According to RPBE, Cd4Mn2Se3Te3 (space group Pm) ((001) in-plane biaxial strain of -3.6%) has a net magnetic moment of 0.83 μB/atom.

According to DFT-PBEsol, TaNbMn4 (space group F-43m) (remark: doubtful) has a net magnetic moment of 0.27 μB/atom.

According to DFT-PBEsol, iron chromium sulfide (space group Fd-3m) has a net magnetic moment of 0.29 μB/atom. Measurements on it find a saturation moment per atom of 0.214 μB (spinel).

According to rSCAN, Cr3Hf2N6Zr (space group Amm2) (pressurized to 8 GPa) has a net magnetic moment of 0.67 μB/atom.